wurtzite-stannite Cu2MgSiSe4 / r2SCAN / electron-phonon contribution to the band gap temperature coefficient at 300 K (fixed lattice): -0.23 meV/K / band gap ZPR at fixed lattice parameters: -58 meV / fixed-lattice el-ph ΔEg(300 K) including ZPR: -102 meV
monoclinic Sr2ZnSbN in P21/m / r2SCAN / implicit (volume expansion) part of the temperature derivative of the energy gap at 300 K: 0.05 meV/K / band gap shift due to zero-point lattice expansion: 4 meV / thermal expansion (TE) correction to the static-lattice bandgap at 300 K: 15 meV
CrVO4-type indium orthovanadate / r2SCAN / implicit (volume expansion) part of the temperature derivative of the energy gap at 300 K: -0.01 meV/K / band gap shift due to zero-point lattice expansion: -6 meV / thermal expansion (TE) correction to the static-lattice bandgap at 300 K: -8 meV
tetragonal ordered MgSn0.5Si0.5P2 in I-4 / r2SCAN / implicit (volume expansion) part of the temperature derivative of the energy gap at 300 K: 0.00 meV/K / band gap shift due to zero-point lattice expansion: 4 meV / thermal expansion (TE) correction to the static-lattice bandgap at 300 K: 4 meV
periclase (magnesia) / r2SCAN / temperature coefficient of the band gap at 300 K: -0.81 meV/K / zero-point renormalisation (ZPR) of Eg: -686 meV / total bandgap shift (zero-point + thermal) at 300 K: -794 meV / thermal shift of the energy gap on going from 0 to 300 K: -108 meV / ⟨ε∞⟩: 3.00; vs expt.: electronic permittivity 2.964 (cubic)
triclinic ordered Hf0.875Zr0.125O2 in P1 / r2SCAN / implicit (volume expansion) part of the temperature derivative of the energy gap at 300 K: -0.05 meV/K / band gap shift due to zero-point lattice expansion: -20 meV / thermal expansion (TE) correction to the static-lattice bandgap at 300 K: -29 meV
cubic trithorium tetraphosphide (Th3P4) in I-43d / r2SCAN / electron-phonon contribution to the band gap temperature coefficient at 300 K (fixed lattice): -0.12 meV/K / band gap ZPR at fixed lattice parameters: -38 meV / fixed-lattice el-ph ΔEg(300 K) including ZPR: -61 meV
monoclinic Ga7BN8 in Cm / r2SCAN / implicit (volume expansion) part of the temperature derivative of the energy gap at 300 K: -0.08 meV/K / band gap shift due to zero-point lattice expansion: -50 meV / thermal expansion (TE) correction to the static-lattice bandgap at 300 K: -60 meV
cubic ordered Mg0.25Zn0.75Se in P-43m / r2SCAN / implicit (volume expansion) part of the temperature derivative of the energy gap at 300 K: -0.08 meV/K / band gap shift due to zero-point lattice expansion: -18 meV / thermal expansion (TE) correction to the static-lattice bandgap at 300 K: -30 meV
cubic ordered Cd0.75Zn0.25Se in P-43m / r2SCAN / temperature coefficient of the band gap at 300 K: -0.33 meV/K / zero-point renormalisation (ZPR) of Eg: -62 meV / total bandgap shift (zero-point + thermal) at 300 K: -134 meV / thermal shift of the energy gap on going from 0 to 300 K: -72 meV / ⟨ε∞⟩: 6.50
orthorhombic AgCu2PS4 in Pmn21 / r2SCAN / temperature coefficient of the band gap at 300 K: -0.44 meV/K / zero-point renormalisation (ZPR) of Eg: -129 meV / total bandgap shift (zero-point + thermal) at 300 K: -200 meV / thermal shift of the energy gap on going from 0 to 300 K: -71 meV / ⟨ε∞⟩: 7.80
Zr3GeO8 in I-42m / r2SCAN / electron-phonon contribution to the band gap temperature coefficient at 300 K (fixed lattice): -0.73 meV/K / band gap ZPR at fixed lattice parameters: -512 meV / fixed-lattice el-ph ΔEg(300 K) including ZPR: -624 meV
orthorhombic Mg2CdS3 in Fdd2 / r2SCAN / temperature coefficient of the band gap at 300 K: -0.84 meV/K / zero-point renormalisation (ZPR) of Eg: -207 meV / total bandgap shift (zero-point + thermal) at 300 K: -380 meV / thermal shift of the energy gap on going from 0 to 300 K: -173 meV / ⟨ε∞⟩: 4.20
Zn2SeS in P3m1 / r2SCAN / electron-phonon contribution to the band gap temperature coefficient at 300 K (fixed lattice): -0.44 meV/K / band gap ZPR at fixed lattice parameters: -81 meV / fixed-lattice el-ph ΔEg(300 K) including ZPR: -174 meV
orthorhombic Rb2HgS2 in Pbcm / r2SCAN / electron-phonon contribution to the band gap temperature coefficient at 300 K (fixed lattice): -1.44 meV/K / band gap ZPR at fixed lattice parameters: -242 meV / fixed-lattice el-ph ΔEg(300 K) including ZPR: -580 meV
half-Heusler YNiBi in F-43m / r2SCAN / electron-phonon contribution to the band gap temperature coefficient at 300 K (fixed lattice): -0.17 meV/K / band gap ZPR at fixed lattice parameters: -20 meV / fixed-lattice el-ph ΔEg(300 K) including ZPR: -56 meV
cubic ordered In0.875Al0.125P in F-43m / r2SCAN / temperature coefficient of the band gap at 300 K: -0.36 meV/K / zero-point renormalisation (ZPR) of Eg: -79 meV / total bandgap shift (zero-point + thermal) at 300 K: -149 meV / thermal shift of the energy gap on going from 0 to 300 K: -70 meV / ⟨ε∞⟩: 9.20
post-perovskite magnesium metagermanate in Cmcm / r2SCAN / electron-phonon contribution to the band gap temperature coefficient at 300 K (fixed lattice): -0.80 meV/K / band gap ZPR at fixed lattice parameters: -597 meV / fixed-lattice el-ph ΔEg(300 K) including ZPR: -717 meV
AgInTeSe in Cc / r2SCAN / electron-phonon contribution to the band gap temperature coefficient at 300 K (fixed lattice): 0.01 meV/K / band gap ZPR at fixed lattice parameters: -21 meV / fixed-lattice el-ph ΔEg(300 K) including ZPR: -11 meV
rhombohedral Li7NbO6 in R3 / r2SCAN / temperature coefficient of the band gap at 300 K: -0.84 meV/K / zero-point renormalisation (ZPR) of Eg: -887 meV / total bandgap shift (zero-point + thermal) at 300 K: -1008 meV / thermal shift of the energy gap on going from 0 to 300 K: -121 meV / ⟨ε∞⟩: 3.40
BaTe3 in P-421m / r2SCAN / electron-phonon contribution to the band gap temperature coefficient at 300 K (fixed lattice): -0.55 meV/K / band gap ZPR at fixed lattice parameters: -62 meV / fixed-lattice el-ph ΔEg(300 K) including ZPR: -195 meV
grossite CA2 / r2SCAN / electron-phonon contribution to the band gap temperature coefficient at 300 K (fixed lattice): -1.10 meV/K / band gap ZPR at fixed lattice parameters: -722 meV / fixed-lattice el-ph ΔEg(300 K) including ZPR: -907 meV
ilmenite-type zinc tin trioxide / r2SCAN / implicit (volume expansion) part of the temperature derivative of the energy gap at 300 K: -0.15 meV/K / band gap shift due to zero-point lattice expansion: -39 meV / thermal expansion (TE) correction to the static-lattice bandgap at 300 K: -65 meV
monoclinic copper germanium sulphide / r2SCAN / temperature coefficient of the band gap at 300 K: -0.22 meV/K / zero-point renormalisation (ZPR) of Eg: -70 meV / total bandgap shift (zero-point + thermal) at 300 K: -103 meV / thermal shift of the energy gap on going from 0 to 300 K: -33 meV / ⟨ε∞⟩: 11.50
orthorhombic strontium zincate (SrZnO2) in Pnma / r2SCAN / temperature coefficient of the band gap at 300 K: -0.73 meV/K / zero-point renormalisation (ZPR) of Eg: -427 meV / total bandgap shift (zero-point + thermal) at 300 K: -550 meV / thermal shift of the energy gap on going from 0 to 300 K: -123 meV / ⟨ε∞⟩: 3.90
triclinic CeHf3O8 in P-1 / r2SCAN / electron-phonon contribution to the band gap temperature coefficient at 300 K (fixed lattice): -0.44 meV/K / band gap ZPR at fixed lattice parameters: -1021 meV / fixed-lattice el-ph ΔEg(300 K) including ZPR: -1087 meV
sodalite-type C4A3 / r2SCAN / electron-phonon contribution to the band gap temperature coefficient at 300 K (fixed lattice): -0.80 meV/K / band gap ZPR at fixed lattice parameters: -821 meV / fixed-lattice el-ph ΔEg(300 K) including ZPR: -976 meV
tetragonal C3A (Ca3Al2O6) in I4/mmm / r2SCAN / temperature coefficient of the band gap at 300 K: -0.68 meV/K / zero-point renormalisation (ZPR) of Eg: -584 meV / total bandgap shift (zero-point + thermal) at 300 K: -682 meV / thermal shift of the energy gap on going from 0 to 300 K: -98 meV / ⟨ε∞⟩: 3.40
tetragonal AgIn3P2Se2 in P-4m2 / r2SCAN / implicit (volume expansion) part of the temperature derivative of the energy gap at 300 K: -0.06 meV/K / band gap shift due to zero-point lattice expansion: -13 meV / thermal expansion (TE) correction to the static-lattice bandgap at 300 K: -22 meV
ferroelectric lithium metatantalate in R3c / r2SCAN / electron-phonon contribution to the band gap temperature coefficient at 300 K (fixed lattice): -0.80 meV/K / band gap ZPR at fixed lattice parameters: -592 meV / fixed-lattice el-ph ΔEg(300 K) including ZPR: -729 meV
tetragonal ordered Ga0.5Al0.5Sb in P-4m2 / r2SCAN / electron-phonon contribution to the band gap temperature coefficient at 300 K (fixed lattice): -0.28 meV/K / band gap ZPR at fixed lattice parameters: -31 meV / fixed-lattice el-ph ΔEg(300 K) including ZPR: -95 meV
double perovskite Ba2YSbO6 in Fm-3m / r2SCAN / implicit (volume expansion) part of the temperature derivative of the energy gap at 300 K: -0.25 meV/K / band gap shift due to zero-point lattice expansion: -69 meV / thermal expansion (TE) correction to the static-lattice bandgap at 300 K: -119 meV